Simulation summary

r2SCAN with HSE06 band edges gives interstitial W in ScAl7N8 (Cm) (an ordered alloy, in the growth that favours it most, with chemical potentials relative to the elements of 0 eV for W) (remark: a lower state may be missing; not checked against measurements) an E<sub>f</sub>(q = -1, E<sub>F</sub> = E<sub>VBM</sub>) of 14.79 eV, an E<sub>f</sub>(q = -2, E<sub>F</sub> = E<sub>VBM</sub>) of 19.58 eV and an E<sub>f</sub>(q = -3, E<sub>F</sub> = E<sub>VBM</sub>) of 25.10 eV.
DFT (r2SCAN) predicts that interstitial N in HfZrO4 (Pc) (net spin 0 μB at charge +1 and 1 μB at charge 0) (remark: this method missed its lab check) has a (+1/0) defect level above the top of the valence band of 1.34 eV and a (+1/0) defect level below the bottom of the conduction band of 3.12 eV.
LAK on r2SCAN geometries predicts that the F-43m InSb host with tellurium incorporated at 1.56% of the antimony lattice positions (2.3×10²⁰ cm⁻³) (neutral dopants in a periodic supercell, lattice constants fixed at the undoped r2SCAN+rVV10 values, without SOC) (remark: not checked against measurements) has a Fermi-surface band velocity as a fraction of the undoped band's, corrected for folding by the dopant superlattice of 0.98, a spectral weight of the band crossing E<sub>F</sub> after unfolding of 98 %, a Te character of the band at the Fermi surface of 1.3 % and a replaced-atom character of the undoped band at the Fermi surface of 0.8 %.
DFT-PBEsol predicts that the band of the bend of OH bonded to two Zn (the highest in wavenumber of 3 such; one mode per cell) at the reacting site before the step O-MoO2Cl* + H2O → O-MoO2(OH)* + HCl (earlier: MoO2Cl2 binds at O-H and loses Cl as HCl) on amorphous InGaZnO<sub>4</sub> surface with 6.9 OH groups per nm² (1.2 nm² per periodic cell) (remark: not checked against measurements; one small patch, and a learned potential made the glass; rough, from few k-points) has an absolute IR intensity A per cell (E ∥ surface, both directions summed) of 99 km/mol.
LAK on r2SCAN geometries gives a Ga atom (bonded to 4 O; 3.11 Å from the defect) at an O vacancy (charge +2; the missing O was bonded to 1 In, 1 Ga and 1 Zn; nearest metals Ga at 2.1 Å, Zn at 2.1 Å, In at 2.2 Å, Ga at 3.1 Å and Ga at 3.3 Å) in amorphous In-Ga-Zn oxide (In:Ga:Zn = 3:2:1) (remark: such values missed their lab check; a learned potential made the glass) a ⁷¹Ga quadrupole coupling constant (C_Q) of 17.0 MHz.
RPBE//rev-vdW-DF2 predicts that CHCCH(CH)O adsorbed on Ir(100) (remark: the same calculation in rev-vdW-DF2 missed its lab check) has a formation energy relative to CH<sub>4</sub>(g), H<sub>2</sub>O(g) and H<sub>2</sub>(g) of 5.81 eV.
r2SCAN on r2SCAN+rVV10 geometries gives the reaction Si-H + HBr → Si-Br + H2 of one molecule with one Si-H bond in hydrogenated amorphous silicon carbide (SiC:H) with 42% H (modelled as Si40C44H60) (at one 1.49 Å bond picked as typical, with the attacked Si bonded to 2 H and 2 C, and the leaving H to 1 Si) (remark: not checked against measurements; the glass is a bond-switching model) an encounter complex energy relative to the infinitely separated molecule and glass of 0.75 eV.
ωB97X-D3(BJ) gives the transition state of the gas-phase ligand exchange Nb((CH3)3CN)(N(CH3)2)3 + SiH2I2 → Nb((CH3)3CN)(N(CH3)2)2I + SiH2IN(CH3)2 (singlet PES, step 2/2) an absolute frequency of the imaginary mode of 67 cm-1 and a Hirshfeld partial charge summed over the first reactant's atoms of 0.20 e.
r2SCAN+rVV10 gives the band of the Si-O stretch of O bonded to Ru and Si (one mode per cell) at the reacting site after the step O-H* + Ru(EtCp)(dmpd) → O-Ru(EtCp)* + Hdmpd (dmpd = 2,4-dimethylpentadienyl) on (101) surface of α-cristobalite SiO<sub>2</sub> with 4.9 Q³ silanols/nm² (1.6 nm² per periodic cell) (remark: the product may have lower forms) a share of the assigned vibration in the band of 76 %.
RPBE//rev-vdW-DF2 gives the reaction 68/5 Ti5Si3(s) + Ti(C6H6)2(g) → 51/5 Ti5Si4(s) + 6 TiH2(s) + 12 TiC(s) (remark: this method missed its lab check, putting depositions too far uphill) a reaction energy (electronic) of -13.92 eV, a free energy change of the reaction at 200 °C, 1 bar of each gas of -12.88 eV, a free energy change of the reaction at 300 °C, 1 bar of each gas of -12.44 eV and a free energy change of the reaction at 400 °C, 1 bar of each gas of -11.98 eV.
DFT-PBEsol gives the band of the Si-N stretch of NH2 bonded to Si (4 modes per cell) at the reacting site before the step N-H* + HfCl4 → N-HfCl3* + HCl on dimerized Si(100)-(2×1) slab with one Si–NH<sub>2</sub> and one Si–H bond per dimer (all Si–NH<sub>2</sub> on the same side of the row) (1.2 nm² per periodic cell) (remark: not checked against measurements) an infrared intensity per cell for polarization perpendicular to the surface of 41 km/mol.
DLPNO-CCSD(T)/CBS//B3LYP-D4 plus ωB97M-V/SMD solvation with no outer waters and a literature proton hydration energy predicts that the dissociation of [Pt(C<sub>3</sub>H<sub>3</sub>O<sub>4</sub>)(H<sub>2</sub>O)<sub>3</sub>]⁺ into [Pt(C<sub>3</sub>H<sub>2</sub>O<sub>4</sub>)(H<sub>2</sub>O)<sub>2</sub>], H<sub>2</sub>O and H⁺ in water (ligand, in any protonation state: malonate) (remark: the same calculation in ωB97M-V/SMD missed its lab check; the method's mean absolute error on like measurements is 4.4 log units; a structure keeps a stray imaginary mode) has a −log K<sub>a</sub> at 25 °C of -5.6.
DFT (r2SCAN) predicts that the point defect Na<sub>In</sub> in bixbyite diindium trioxide (Ia-3, no. 206) (at the In site with 6 O neighbors (average distance 2.18 Å), spin moment 1 μB in the -1 charge state and 0 μB in the -2 charge state) (remark: one charge is never the lowest (negative U); such barriers missed their lab check, and real ones can be far lower) has a ΔE<sub>b</sub> for electron capture, q = -1 (classical, from potential energy curves along the configuration coordinate) of 0.33 eV.
HSE06-D3(BJ)//r2SCAN+rVV10 predicts that the etch step (*Ge)2(*GeH)Ge(OH) + H2O(g) → (*Ge)(*GeH)Ge(OH)2 + *GeH (H2O breaking the Ge-Ge back bond) on (100) germanium with a 2×1 dimer reconstruction and every dimer atom singly H-terminated (A<sub>cell</sub> = 1.28 nm²) (remark: r2SCAN+rVV10 missed its lab check on barriers) has an intrinsic activation barrier (referenced to the adsorbed reactants) of 1.80 eV, an E<sub>TS</sub> (relative to separated reactants) of 1.34 eV and a reverse activation energy of 0.78 eV.
hybrid DFT (HSE06) gives the point defect Se<sub>N</sub> in orthorhombic tritantalum pentanitride (8f position, CN = 3 (Ta), average neighbour distance 2.01 Å) (remark: this method missed its lab check) a (+3/+1) defect level above the top of the valence band of 1.06 eV and a (+3/+1) defect level below the bottom of the conduction band of 1.21 eV.
rev-vdW-DF2//r2SCAN+rVV10 gives the reaction N-SiH(NH2)(NMe2)* + NH3 → N-SiH(NH2)2* + HNMe2 (co-reactant's ligand exchange; following N-H* + SiH(NMe2)3 → N-SiH(NMe2)2* + HNMe2 and then N-SiH(NMe2)2* + NH3 → N-SiH(NH2)(NMe2)* + HNMe2; the grafted Si is bonded to one NH of the surface) on (0001)-oriented beta-Si<sub>3</sub>N<sub>4</sub> with surface concentrations of 6.0 NH<sub>2</sub>/nm2 and 6.0 NH/nm2 (A<sub>cell</sub> = 1.50 nm²) (remark: r2SCAN+rVV10 missed its lab check on barriers) a transition-state energy above the adsorbed reactants of 1.32 eV, an energy of the transition state with respect to the infinitely separated reactants of 0.99 eV and an E(TS) − E(adsorbed products) of 1.19 eV.